Within r2SCAN meta-GGA, ordered Cs₁.₅Rb₀.₅S in No. 115 (remark: without LO-TO splitting) is found to have a highest-frequency Γ mode without LO–TO splitting of 176 1/cm.

Within DFT (PBEsol), La3ZnGa2 in P4/mmm (remark: without LO-TO splitting) is found to have a highest-frequency Γ mode without LO–TO splitting of 126 1/cm.

ordered Ga₀.₂₅Al₀.₇₅Sb₀.₇₅As₀.₂₅ in No. 160 was studied in MACE-MPA-0 (machine-learned potential) (remark: without LO-TO splitting), where its highest-frequency Γ mode without LO–TO splitting equals 321 1/cm.

Within DFT (PBEsol), TaZn₆Al in No. 123 (remark: without LO-TO splitting) is found to have a highest-frequency Γ mode without LO–TO splitting of 253 1/cm.